First-principles data

r²SCAN+rVV10 run on lithium thioantimonate in I-42m, No. 121 finished: bulk modulus = 33 GPa
DFT-r2SCAN run on Tb2MoSi2 in C2/m, No. 12 finished: bulk modulus = 103 GPa
r²SCAN+rVV10 run on MgZnHfS4 in P4122, No. 91 finished: bulk modulus = 82 GPa
r²SCAN+rVV10 run on Bi31TcAs16S32 in Pm, No. 6 finished: bulk modulus = 38 GPa
DFT-PBEsol run on Ti8Mo3Ge4C9 in R-3m, No. 166 finished: bulk modulus = 214 GPa
r²SCAN+rVV10 run on NaLiSc2Te4 in R-3m finished: bulk modulus = 38 GPa
DFT-r2SCAN run on yttrium oxide in R-3c, No. 167 finished: bulk modulus = 148 GPa [experimental value: Y2O3 (Ia-3): bulk modulus = 143 GPa]
DFT-r2SCAN run on Ta36TlSi17C18 in P-6m2 finished: bulk modulus = 232 GPa